Simulation summary

| Compound | Symmetry | System | Theory | EA [eV] |
|---|---|---|---|---|
| Sr4PtZr3O12(010) slab | P-1 | terminated by O over O and SrO, from the bulk band edges | DFT (r2SCAN) | 3.58 |
| BaCrF6(11-1) slab | C2/m | terminated by 2 F over BaCrF2, from the bulk band edges | r2SCAN+U | 7.05 |
| LiCrP2O7 | P21 | (001) surface, ending in O over PO and O, from the bulk band edges | hybrid DFT (HSE06) | 5.73 |
| orthorhombic magnesium silicon nitride(100) slab | Pna2_1 | terminated by N over MgSi, N and N, from the bulk band edges | DFT (r2SCAN) | 0.92 |